Simulation summary

Compound	Space group	Case	Theory	Remark	Result
SrLa2Ag6	P6/mmm	-	GGA-PBEsol	-	average DOS within approximately ±0.4 eV of the Fermi level 0.661 states/eV per atom
Al₂InN₃	Imm2, no. 44	(100) slab, film thickness 9.6 Å	r²SCAN	-	ionization energy 5.47 eV
VMn2Zn	P4/mmm	-	EV93	doubtful	average DOS within approximately ±0.2 eV of the Fermi level 0.392 states/eV per atom; mean carrier speed at the Fermi energy 2.131 10⁵ m/s; spin polarization P close to the Fermi level -33.90 %; maximum spin magnetic moment on a single atom 2.177 Bohr magnetons
NiPt₂CoFe₆	P4mm, no. 99	(110) slab, film thickness 7.7 Å	HSE	doubtful: it includes the strain energy of another functional's geometry	surface energy per unit area 2.10 J m-2